Crystal; System; Theory; Remark; Coverage-induced shift of the transition-state energy from its clean-surface value, both relative to the gas phase [eV]
the reaction SiH(CH3)3* → Si(CH3)3* + H* on Ru(0001) precovered with 5.9 CH3 per nm²; 1.02 nm² cell; RPBE//rev-vdW-DF2; the clean surface's value is doubtful; 0.81
reaction Rh(EtCp)(chd)* → Rh(EtCp)* + chd* on Rh(211) precovered with 7.9 NH per nm²; 1.78 nm² cell, chd: 1,3-cyclohexadiene; RPBE//rev-vdW-DF2; it binds differently on the clean surface; 3.99
reaction Ru(CO)4* → Ru(CO)3* + CO* on Ru/Si-terminated CsCl-type RuSi(110) precovered with 16.5 Ru per nm²; lateral cell area: 0.97 nm²; RPBE//rev-vdW-DF2; "the program warned about an electronic state; the clean surface's value is doubtful; the top lies below the separated reactants or products"; -1.79
the reaction Ti(C6H6)2* → Ti(cyclo[CCHCHCHCHCH])(C6H6)* + H* on Si-terminated C54-TiSi2(111) precovered with 5.5 I per nm²; 1.82 nm² cell; rev-vdW-DF2; "this method missed its lab check on clean surfaces' barriers; the barrier may be too low, as DFT didn't follow the whole path; it binds differently on the clean surface"; 0.18
the reaction CH3CH2OH* → CH3CH2O* + H* on Ir(111) precovered with 3.1 acac per nm²; 1.61 nm² cell, acac: acetylacetonate; r2SCAN+rVV10//rev-vdW-DF2; "the same calculation in rev-vdW-DF2 missed its lab check on clean surfaces' barriers; the layer has a lower arrangement that the search missed; the layer rearranges into a lower form than its reference; the search may have missed a lower arrangement of the layer; the clean surface's cell may differ in width"; 0.30
the reaction SiCl4* → SiCl3* + Cl* on Si-terminated CoSi2(111) precovered with 16.1 Si per nm²; 1.12 nm² cell; rev-vdW-DF2; "this method missed its lab check on clean surfaces' barriers; it binds differently on the clean surface"; -0.29
reaction Mo(CH2CHCH2)Cp(CO)2* → Mo(CH2CCH2)Cp(CO)2* + H* on Mo(321) precovered with 1.8 (Cp) per nm²; lateral cell area: 1.67 nm²; optB88-vdW//rev-vdW-DF2; "the same calculation in rev-vdW-DF2 missed its lab check on clean surfaces' barriers; the clean surface was searched harder than the layer; it binds differently on the clean surface"; 1.04
reaction SiHCl3* → SiHCl2* + Cl* on Si-terminated tetragonal MoSi2(112) precovered with 3.6 (Cp) per nm²; lateral cell area: 1.65 nm²; optB88-vdW//rev-vdW-DF2; "the same calculation in rev-vdW-DF2 missed its lab check on clean surfaces' barriers; the barrier may be too high, as the path starts above the reactants' lowest state; the layer rearranges into a higher form than its reference, and a lower one may exist; the search may have missed a lower arrangement of the layer; DFT didn't follow the whole path; the clean surface's cell may differ in width"; 1.14